Calculated properties

We ran r²SCAN on La2PtSn2 (C2/m) and found that its volume-normalized absorption cross section of a small nanosphere in water (400–700 nm) is 15 μm²/μm³ and its volume-normalized absorption cross section of a small nanosphere in water (700–1350 nm) is 5.1 μm²/μm³. We ran r²SCAN on AuUGe (P63/mmc, hexagonal) and found that its volume-normalized absorption cross section of a small nanosphere in water (400–700 nm) is 16 μm²/μm³ and its volume-normalized absorption cross section of a small nanosphere in water (700–1350 nm) is 4.7 μm²/μm³. We ran r²SCAN on Ni4Ca3Si4 (I-43m, cubic) and found that its volume-normalized absorption cross section of a small nanosphere in water (400–700 nm) is 19 μm²/μm³ and its volume-normalized absorption cross section of a small nanosphere in water (700–1350 nm) is 5.4 μm²/μm³. When TiNi3Zn2 (P4/mmm) is calculated with r²SCAN, the volume-normalized absorption cross section of a small nanosphere in water (400–700 nm) is 17 μm²/μm³ and the volume-normalized absorption cross section of a small nanosphere in water (700–1350 nm) is 4.8 μm²/μm³. When CuYPO (P4/nmm, tetragonal) is calculated with r²SCAN, the volume-normalized absorption cross section of a small nanosphere in water (400–700 nm) is 7.9 μm²/μm³ and the volume-normalized absorption cross section of a small nanosphere in water (700–1350 nm) is 19 μm²/μm³. We ran r²SCAN on Ga3RhCa2 (P63/mmc, hexagonal) and found that its volume-normalized absorption cross section of a small nanosphere in water (400–700 nm) is 16 μm²/μm³ and its volume-normalized absorption cross section of a small nanosphere in water (700–1350 nm) is 6.1 μm²/μm³. We ran r²SCAN on Ga2Mo2C (P63/mmc, hexagonal) and found that its volume-normalized absorption cross section of a small nanosphere in water (400–700 nm) is 9.4 μm²/μm³ and its volume-normalized absorption cross section of a small nanosphere in water (700–1350 nm) is 2.8 μm²/μm³. When AlPt6Sc5 (Immm, orthorhombic) is calculated with r²SCAN, the volume-normalized absorption cross section of a small nanosphere in water (400–700 nm) is 32 μm²/μm³ and the volume-normalized absorption cross section of a small nanosphere in water (700–1350 nm) is 4.0 μm²/μm³. We ran r²SCAN on Zn2Pd5ScCa2 (P4/mbm, tetragonal) and found that its volume-normalized absorption cross section of a small nanosphere in water (400–700 nm) is 29 μm²/μm³ and its volume-normalized absorption cross section of a small nanosphere in water (700–1350 nm) is 4.5 μm²/μm³. We ran r²SCAN on Ti3MnRh2Ga3 (P-62m) and found that its volume-normalized absorption cross section of a small nanosphere in water (400–700 nm) is 8.4 μm²/μm³ and its volume-normalized absorption cross section of a small nanosphere in water (700–1350 nm) is 3.0 μm²/μm³. When Rh2TiHf (P4/mmm, tetragonal) is calculated with r²SCAN, the volume-normalized absorption cross section of a small nanosphere in water (400–700 nm) is 14 μm²/μm³ and the volume-normalized absorption cross section of a small nanosphere in water (700–1350 nm) is 6.8 μm²/μm³. We ran r²SCAN on Ti2CSe (P63/mmc) and found that its volume-normalized absorption cross section of a small nanosphere in water (400–700 nm) is 17 μm²/μm³ and its volume-normalized absorption cross section of a small nanosphere in water (700–1350 nm) is 6.5 μm²/μm³. We ran r²SCAN on Ag2CuPd3 (Cmmm, orthorhombic) and found that its volume-normalized absorption cross section of a small nanosphere in water (400–700 nm) is 22 μm²/μm³ and its volume-normalized absorption cross section of a small nanosphere in water (700–1350 nm) is 5.6 μm²/μm³. When Pt3Y8PTe4 (R-3m, rhombohedral) is calculated with r²SCAN+rVV10, the volume-normalized absorption cross section of a small nanosphere in water (400–700 nm) is 9.0 μm²/μm³ and the volume-normalized absorption cross section of a small nanosphere in water (700–1350 nm) is 16 μm²/μm³. We ran r²SCAN on Y2ScGa (P4/mmm) and found that its volume-normalized absorption cross section of a small nanosphere in water (400–700 nm) is 16 μm²/μm³ and its volume-normalized absorption cross section of a small nanosphere in water (700–1350 nm) is 5.8 μm²/μm³. When Ti6Sn5 (P63/mmc) is calculated with r²SCAN, the volume-normalized absorption cross section of a small nanosphere in water (400–700 nm) is 14 μm²/μm³ and the volume-normalized absorption cross section of a small nanosphere in water (700–1350 nm) is 5.9 μm²/μm³. When Ta2CSe2 (P-3m1, trigonal) is calculated with r²SCAN+rVV10, the volume-normalized absorption cross section of a small nanosphere in water (400–700 nm) is 15 μm²/μm³ and the volume-normalized absorption cross section of a small nanosphere in water (700–1350 nm) is 6.1 μm²/μm³. We ran r²SCAN on Ba2YB18 (P4/mmm) and found that its volume-normalized absorption cross section of a small nanosphere in water (400–700 nm) is 4.3 μm²/μm³ and its volume-normalized absorption cross section of a small nanosphere in water (700–1350 nm) is 15 μm²/μm³. When AuHf3CN (P-3m1, trigonal) is calculated with r²SCAN, the volume-normalized absorption cross section of a small nanosphere in water (400–700 nm) is 22 μm²/μm³ and the volume-normalized absorption cross section of a small nanosphere in water (700–1350 nm) is 5.3 μm²/μm³. When InRhHf4 (P4/mmm, tetragonal) is calculated with r²SCAN, the volume-normalized absorption cross section of a small nanosphere in water (400–700 nm) is 12 μm²/μm³ and the volume-normalized absorption cross section of a small nanosphere in water (700–1350 nm) is 4.9 μm²/μm³. When VNi9Ge2 (P4/mmm) is calculated with r²SCAN, the volume-normalized absorption cross section of a small nanosphere in water (400–700 nm) is 13 μm²/μm³ and the volume-normalized absorption cross section of a small nanosphere in water (700–1350 nm) is 2.4 μm²/μm³. When Ba2SbTe5 (I4mm, tetragonal) is calculated with r²SCAN+rVV10, the volume-normalized absorption cross section of a small nanosphere in water (400–700 nm) is 24 μm²/μm³ and the volume-normalized absorption cross section of a small nanosphere in water (700–1350 nm) is 7.8 μm²/μm³. When Ir5WMg2B2 (P4/mbm, tetragonal) is calculated with r²SCAN, the volume-normalized absorption cross section of a small nanosphere in water (400–700 nm) is 11 μm²/μm³ and the volume-normalized absorption cross section of a small nanosphere in water (700–1350 nm) is 4.2 μm²/μm³. When AlCu2Ac (R-3m, rhombohedral) is calculated with r²SCAN, the volume-normalized absorption cross section of a small nanosphere in water (400–700 nm) is 24 μm²/μm³ and the volume-normalized absorption cross section of a small nanosphere in water (700–1350 nm) is 4.9 μm²/μm³.